Calculated properties

An O atom (bonded to 2 In and 2 Zn; 2.98 Å from the defect) at interstitial H (charge +1; as a hydroxyl; nearest metals In at 2.6 Å, In at 2.6 Å, Zn at 2.8 Å, In at 2.8 Å and Zn at 3.0 Å) in a-InGaZnO4 at a low density of 4.75 g/cm³ was studied in LAK on r²SCAN geometries (remark: such values missed their lab check; a learned potential made the glass), where its ¹⁷O quadrupole coupling constant (C_Q) equals -1.63 MHz.
An O atom (bonded to 1 In and 3 Zn; 3.99 Å from the defect) at interstitial H (charge -1; as a hydroxyl; nearest metals Zn at 2.4 Å, Zn at 2.5 Å, Zn at 2.5 Å, Zn at 2.6 Å and Zn at 2.7 Å) in non-crystalline In-Zn oxide of metal composition In:Zn = 1:5 was studied in HSE06 on r²SCAN geometries (remark: such values missed their lab check; a learned potential made the glass; metals trap two of the electrons, and in HSE06 such forms are almost never as stable as charge +1; includes a lasting rearrangement of the glass), where its ¹⁷O quadrupole coupling constant (C_Q) equals 1.98 MHz.
Within HSE06 on r²SCAN geometries, an O atom (bonded to 3 In and 1 Zn; to 2 In and 1 Zn without the defect; 3.36 Å from the defect) at interstitial H (charge -1; as H on metal; nearest metals Ga at 1.5 Å, In at 2.3 Å, Zn at 2.5 Å, Zn at 2.5 Å and Zn at 3.1 Å) in amorphous multicomponent oxide with In, Ga and Zn cations in a mole ratio of 1:1:4 (remark: such values missed their lab check; a learned potential made the glass; usually not the lowest form at this charge; includes a lasting rearrangement of the glass) is found to have a ¹⁷O quadrupole coupling constant (C_Q) of 2.30 MHz.
Within HSE06 on r²SCAN geometries, an O atom (bonded to 1 In and 2 Ga; 3.11 Å from the defect) at an O vacancy holding one H (charge -1; as H on metal; the missing O was bonded to 1 In and 3 Ga; nearest metals In at 2.0 Å, Ga at 2.1 Å, Ga at 2.2 Å, Ga at 2.4 Å and Ga at 3.2 Å) in amorphous In-Ga oxide (In:Ga = 1:2) (remark: such values missed their lab check; a learned potential made the glass; metals trap two of the electrons, and in HSE06 such forms are almost never as stable as charge +1) is found to have a ¹⁷O quadrupole coupling constant (C_Q) of 4.81 MHz.
Within LAK on r²SCAN geometries, an O atom (bonded to 1 In, 2 Ga and 2 Zn; to 1 In, 2 Ga and 1 Zn without the defect; 3.44 Å from the defect) at an O vacancy holding one H (charge -1; as H on metal; the missing O was bonded to 3 In and 1 Zn; nearest metals In at 1.7 Å, In at 2.1 Å, In at 2.5 Å, In at 2.7 Å and Zn at 3.7 Å) in amorphous multicomponent oxide with In, Ga and Zn cations in a mole ratio of 3:1:2 (remark: such values missed their lab check; a learned potential made the glass; it may ionize in a larger cell; metals trap two of the electrons, and in HSE06 such forms are almost never as stable as charge +1) is found to have a ¹⁷O quadrupole coupling constant (C_Q) of 3.06 MHz.
An O atom (bonded to 1 In, 1 Ga and 1 Zn; 3.10 Å from the defect) at an O vacancy (charge +2; the missing O was bonded to 1 Ga and 2 Zn; nearest metals Zn at 1.9 Å, Zn at 2.1 Å, Ga at 2.6 Å, Ga at 3.1 Å and Zn at 3.2 Å) in amorphous multicomponent oxide with In, Ga and Zn cations in a mole ratio of 1:1:2 was studied in DFT (r2SCAN) (remark: such values missed their lab check; a learned potential made the glass), where its ¹⁷O quadrupole coupling constant (C_Q) equals 4.48 MHz and its EFG asymmetry parameter η equals 0.74.
Within LAK on r²SCAN geometries, an O atom (of a hydroxyl; neighbours Zn at 2.04 Å (which has 4 O), In at 2.23 Å (5 O), In at 2.41 Å (4 O); H at 0.984 Å; 0.98 Å from the defect) at interstitial H (charge -1; as a hydroxyl; nearest metals Zn at 2.6 Å, In at 2.7 Å, In at 2.7 Å, Zn at 2.9 Å and In at 2.9 Å) in amorphous multicomponent oxide with In, Ga and Zn cations in a mole ratio of 2:1:2 (remark: such values missed their lab check; a learned potential made the glass; it may ionize in a larger cell; metals trap two of the electrons, and in HSE06 such forms are almost never as stable as charge +1) is found to have a ¹⁷O quadrupole coupling constant (C_Q) of -5.92 MHz and an EFG asymmetry parameter η of 0.26.
Within r²SCAN with semicore states, an O atom (bonded to 4 Zn at 1.92 to 2.03 Å) in amorphous In-Ga-Zn oxide (In:Ga:Zn = 5:1:3) (defect-free, quenched sample 4) (remark: such values missed their lab check; a learned potential made the glass) is found to have a ¹⁷O quadrupole coupling constant (C_Q) of 1.66 MHz.
Within r²SCAN with semicore states, an O atom (bonded to 1 In and 3 Zn at 1.92 to 2.12 Å) in amorphous multicomponent oxide with In, Ga and Zn cations in a mole ratio of 5:1:6 (defect-free, quenched sample 3) (remark: such values missed their lab check; a learned potential made the glass) is found to have a ¹⁷O quadrupole coupling constant (C_Q) of -2.48 MHz.
Within DFT (r2SCAN), an O atom (bonded to 2 In and 2 Ga at 1.89 to 2.35 Å) in non-crystalline In-Ga oxide of metal composition In:Ga = 3:1 (defect-free, quenched sample 2) (remark: such values missed their lab check; a learned potential made the glass) is found to have a ¹⁷O quadrupole coupling constant (C_Q) of 3.86 MHz and an EFG asymmetry parameter η of 0.54.
Within LAK on r²SCAN geometries, an O atom (bonded to 2 In and 2 Zn at 1.94 to 2.32 Å) (the lower in coupling of 2 such) in amorphous multicomponent oxide with In, Ga and Zn cations in a mole ratio of 2:1:3 (defect-free, quenched sample 2) (remark: such values missed their lab check; a learned potential made the glass) is found to have a ¹⁷O quadrupole coupling constant (C_Q) of -1.77 MHz.
Within DFT (r2SCAN), an O atom (bonded to 1 In and 2 Ga at 1.83 to 2.08 Å) in amorphous multicomponent oxide with In, Ga and Zn cations in a mole ratio of 3:2:1 (defect-free, quenched sample 2) (remark: such values missed their lab check; a learned potential made the glass) is found to have a ¹⁷O quadrupole coupling constant (C_Q) of 5.00 MHz and an EFG asymmetry parameter η of 0.17.
Within LAK on r²SCAN geometries, an O atom (bonded to 3 In and 1 Zn; 2.64 Å from the defect) at interstitial H (charge -1; as H on metal; nearest metals In at 1.9 Å, In at 2.2 Å, In at 2.5 Å, In at 2.6 Å and Zn at 3.2 Å) in amorphous multicomponent oxide with In, Ga and Zn cations in a mole ratio of 4:1:1 (remark: such values missed their lab check; a learned potential made the glass; usually not the lowest form at this charge; includes a lasting rearrangement of the glass) is found to have a ¹⁷O quadrupole coupling constant (C_Q) of 3.03 MHz.
An O atom (bonded to 3 In at 2.13 to 2.20 Å) in non-crystalline In-Zn oxide of metal composition In:Zn = 5:1 (defect-free, quenched sample 1) was studied in HSE06 on r²SCAN geometries (remark: such values missed their lab check; a learned potential made the glass), where its ¹⁷O quadrupole coupling constant (C_Q) equals 2.22 MHz.
Within DFT (r2SCAN), an O atom (bonded to 1 In, 2 Ga and 1 Zn; 2.73 Å from the defect) at an O vacancy holding one H (charge -1; as H on metal; the missing O was bonded to 2 In and 1 Ga; nearest metals In at 1.9 Å, In at 2.1 Å, Ga at 2.9 Å, In at 3.1 Å and Ga at 3.2 Å) in amorphous multicomponent oxide with In, Ga and Zn cations in a mole ratio of 4:2:3 (remark: such values missed their lab check; a learned potential made the glass; it may ionize in a larger cell; metals trap two of the electrons, and in HSE06 such forms are almost never as stable as charge +1; includes a lasting rearrangement of the glass) is found to have a ¹⁷O quadrupole coupling constant (C_Q) of -3.07 MHz and an EFG asymmetry parameter η of 0.88.
An O atom (bonded to 2 In and 1 Ga at 1.87 to 2.11 Å) in non-crystalline In-Ga oxide of metal composition In:Ga = 1:1 (defect-free, quenched sample 4) was studied in LAK on r²SCAN geometries (remark: such values missed their lab check; a learned potential made the glass), where its ¹⁷O quadrupole coupling constant (C_Q) equals 6.01 MHz.
Within DFT (r2SCAN), an O atom (bonded to 3 Ga; 3.30 Å from the defect) at an O vacancy holding one H (charge -1; as H on metal; the missing O was bonded to 3 Ga; nearest metals Ga at 1.3 Å, Ga at 1.6 Å, Ga at 2.6 Å, Ga at 3.5 Å and Ga at 3.5 Å) in amorphous Ga2O3 (a-Ga2O3) (remark: such values missed their lab check; a learned potential made the glass; metals trap two of the electrons, and in HSE06 such forms are almost never as stable as charge +1) is found to have a ¹⁷O quadrupole coupling constant (C_Q) of 5.73 MHz and an EFG asymmetry parameter η of 0.55.
An O atom (bonded to 3 In and 1 Zn at 1.97 to 2.26 Å) in amorphous In-Ga-Zn oxide (In:Ga:Zn = 2:1:1) (defect-free, quenched sample 3) was studied in r²SCAN with semicore states (remark: such values missed their lab check; a learned potential made the glass), where its ¹⁷O quadrupole coupling constant (C_Q) equals 1.93 MHz.
Within LAK on r²SCAN geometries, an O atom (bonded to 3 In and 1 Zn at 2.05 to 2.42 Å) in non-crystalline In-Zn oxide of metal composition In:Zn = 1:1 (defect-free, quenched sample 3) (remark: such values missed their lab check; a learned potential made the glass) is found to have a ¹⁷O quadrupole coupling constant (C_Q) of 3.69 MHz.
An O atom (bonded to 1 In and 2 Ga at 1.84 to 2.24 Å) in amorphous multicomponent oxide with In, Ga and Zn cations in a mole ratio of 1:3:2 (defect-free, quenched sample 5) was studied in HSE06 on r²SCAN geometries (remark: such values missed their lab check; a learned potential made the glass), where its ¹⁷O quadrupole coupling constant (C_Q) equals 4.75 MHz.
Within HSE06 on r²SCAN geometries, an O atom (bonded to 2 In and 1 Ga; 3.29 Å from the defect) at interstitial H (charge +1; as a hydroxyl; nearest metals In at 2.4 Å, In at 2.8 Å, Zn at 2.8 Å, In at 2.8 Å and In at 2.9 Å) in amorphous In-Ga-Zn oxide (In:Ga:Zn = 3:1:1) (remark: such values missed their lab check; a learned potential made the glass) is found to have a ¹⁷O quadrupole coupling constant (C_Q) of 5.35 MHz.
Within LAK on r²SCAN geometries, an O atom (bonded to 1 Ga and 3 Zn; 3.32 Å from the defect) at an O vacancy holding two H (charge 0; as two H on metals; the missing O was bonded to 1 Ga and 3 Zn; nearest metals Ga at 1.9 Å, Zn at 2.0 Å, Zn at 2.0 Å, Zn at 2.3 Å and Ga at 3.4 Å) in amorphous multicomponent oxide with In, Ga and Zn cations in a mole ratio of 1:3:6 (remark: such values missed their lab check; a learned potential made the glass) is found to have a ¹⁷O quadrupole coupling constant (C_Q) of -2.66 MHz.
An O atom (bonded to 1 In and 2 Zn; 2.74 Å from the defect) at interstitial H (charge -1; as H on metal; nearest metals In at 1.9 Å, In at 1.9 Å, In at 3.0 Å, In at 3.1 Å and In at 3.4 Å) in non-crystalline In-Zn oxide of metal composition In:Zn = 2:1 was studied in HSE06 on r²SCAN geometries (remark: such values missed their lab check; a learned potential made the glass; the structure isn't a minimum in HSE06; usually not the lowest form at this charge), where its ¹⁷O quadrupole coupling constant (C_Q) equals -5.42 MHz.
An O atom (bonded to 1 Ga and 2 Zn at 1.82 to 1.94 Å) in non-crystalline Ga-Zn oxide of metal composition Ga:Zn = 2:1 (defect-free, quenched sample 2) was studied in r²SCAN with semicore states (remark: such values missed their lab check; a learned potential made the glass), where its ¹⁷O quadrupole coupling constant (C_Q) equals 5.39 MHz.